DFT results

According to DFT (r2SCAN), an O atom (bonded to 2 In and 1 Ga; 2.93 Å from the defect) at an O vacancy (charge 0; the missing O was bonded to 2 Ga and 1 Zn; nearest metals Ga at 1.6 Å, Zn at 1.7 Å, Ga at 2.2 Å, Ga at 2.6 Å and In at 3.3 Å) in amorphous oxide with a metal composition of In:Ga:Zn = 1:4:1 (remark: such values missed their lab check; a learned potential made the glass) has a ¹⁷O QCC (C_Q) of 6.07 MHz and an EFG asymmetry parameter η of 0.12.

According to DFT (PBEsol), the band of the rock of NH2 bonded to Si (mixed with the bend of NH bonded to two Si; the lower in wavenumber of 2 such; one mode per cell) at the reacting site before the step N-MoF5* + N2H4 → N-MoF4(NHNH2)* + HF (earlier: MoF6 binds at N-H and loses F as HF; one surface proton had also moved) on β-Si3N4(0001) with 6.0 NH2 and 6.0 NH per nm² (1.5 nm² cell) (remark: not checked against measurements) has an IR intensity per cell with the field normal to the surface of 1.0 km/mol.

At the hybrid DFT (HSE06) level, substitutional silicon adjacent to interstitial carbon in diamond (carbon) (global-minimum configuration found for each charge state) shows a relaxation volume for q = -2, E_F at the VBM of 19.1 Å^3, a V_rel (q = -2, E_F = CBM) of 17.3 Å^3, a lower bound over defect orientations of the formation energy change per unit tensile biaxial strain in the (001) plane, charge -2, Fermi level at VBM of -1236 meV/%, an upper bound over defect orientations of the formation energy change per unit tensile biaxial strain in the (001) plane, charge -2, Fermi level at VBM of -483 meV/%, a strain derivative of the defect formation energy for uniaxial stress along [110] (tensile strain positive), charge state -2, E_F at the VBM, minimum over defect orientations of -689 meV/% and a formation energy change per unit tensile strain under [110] uniaxial stress, highest value over orientations, q = -2, E_F at the valence band maximum of -194 meV/%.

At the r²SCAN+rVV10//rev-vdW-DF2 level, the bond scission of adsorbed SiF3CH3 that gives CH3* and SiF3* on the Si-terminated (110) surface of Mo5Si3 (remark: not checked against measurements) shows a Δ_rE for separately adsorbed species of -0.46 eV.

At the harmonic transition-state theory on RPBE//rev-vdW-DF2 level, the dissociation of adsorbed MoF5 into adsorbed MoF4 and F on I-covered, Si-terminated tetragonal MoSi2(112) (5.6 I nm⁻²) (surface cell area 1.24 nm²) (remark: the surface itself rearranges; the layer rearranges into a higher form than its reference, and a lower one may exist; the search may have missed a lower arrangement of the layer; may be too fast, as any rise to the separated fragments isn't counted; further bonds break past the saddle) shows a log₁₀ of the reaction probability per gas-surface collision at 300 °C, without blocking by the layer of -23.4.

According to RPBE//r²SCAN+rVV10, the reaction H* + H* → H2(g) (recombinative desorption) at two bonded surface atoms (Ga-H and N-H) on otherwise clean (110)-oriented GaAs surface (1.35 nm² surface cell) (remark: r2SCAN+rVV10 missed its lab check on barriers) has an activation energy of 1.93 eV and a barrier for the back reaction of the adsorbed products of 0.99 eV.

At the r²SCAN ΔSCF on r²SCAN+rVV10 geometries level, a surface Ru atom (bonded to 3 H and 9 Ru, and to C of the adsorbate; 0.4 Å above the adsorbate-free surface's top heavy atom) beside intact adsorbed CF2 on Ru(0001) surface with a monolayer of hydrogen adsorbed at fcc hollow sites (surface coverage 0.99 nm⁻²) (remark: its lab check passed, but had no case like this; at best metastable, as a reacted form is lower; a bond of the surface opens) shows a binding energy of the Ru 3d5/2 photoemission line (zero at the Fermi level, calibrated using one measured line) of 280.10 eV, a Ru 3d5/2 binding energy shift relative to the substrate peak of 0.11 eV, an initial-state contribution to the Ru 3d5/2 core-level shift relative to the substrate peak of -0.14 eV and a Ru 3d5/2 core-level shift from the substrate line (final-state part only) of 0.25 eV.

At the rev-vdW-DF2 level, SiH2Cl adsorbed on the Si-terminated Mo3Si(110) surface pre-covered by 17.0 O nm⁻² (surface cell area 1.35 nm²) (remark: the surface itself rearranges; the layer rearranges into a lower form than its reference; the layer has a lower arrangement that the search missed; the search may have missed a lower arrangement of the layer; may include a further rebuilding of the surface) shows a q_Bader(ads) of -0.12 e, a work function change upon adsorption, ΔΦ of -0.53 eV and a highest-frequency harmonic mode of the adsorbate of 2187 cm⁻¹.

According to r²SCAN-D4//ωB97X-D3(BJ), the reactant complex of the gas-phase oxidative addition Ru(C2H5)Cp(CO) + HF → RuH(C2H5)CpF(CO) (singlet) (remark: not checked against measurements) has a H(298 K) − ΣH(free reactants, 298 K) of -37.1 kJ mol⁻¹.

At the RPBE on rescaled r²SCAN geometries level, the Mn_Co-N_i pair in cubic cobalt (Co) [Fm-3m] (supercell of 108 sites, pair distance 3.07 Å, 3 shared host neighbours, N with 6 neighbouring Co) (remark: not checked against measurements) shows an E_b (positive if bound) of 0.038 eV.

At the rev-vdW-DF2 level, an ordered monolayer of the aminosilane C6H17NSi (O-H* + R-SiMe2(NMe2) → O-SiMe2R* + HNMe2, R = ethyl) on OH-terminated 4H-SiC(0001), one OH per outermost Si atom (surface density 2.04 molecules per nm², 1 in each cell) (remark: on the hexagonally stacked one of this polytype's two terraces) shows a ⟨N_bonds⟩ (molecule–surface) of 1 per molecule and a Si(molecule)–O(surface) bond length of 1.68 Å.

According to HISS, Al-site Ga near the a-Al2O3/a-InGa3Zn2O8 interface (6-coordinated site (all O) in amorphous Al2O3, 5.1 Å away from interface 1) (remark: one site in one model; shallow levels aren't counted) has a stable charge state at the a-InGa3Zn2O8 VBM of 1 e and an equilibrium defect charge in the n-type limit, E_F = E_C of amorphous InGa3Zn2O8 of 0.00 e.